PBEsol on HSE06 geometries predicts that a defect pair of Sn incorporated on the In sublattice and a Zn-on-Ga antisite in ZnGaInO4 (P2/m) (Ga and Zn ordered in rows, charge +1, spin 1/2, on the In site with 6 O at a mean 2.19 Å, about Cs symmetry, nucleus: Ga with 5 O at 1.89 to 2.00 Å, 1.94 Å from the atom with the most spin) (remark: not a gapped ground state in this method) has a ⁶⁹Ga nuclear quadrupole coupling eQV_zz/h of 16.3 MHz and a net spin within the atom's Voronoi cell of -0.005 electrons.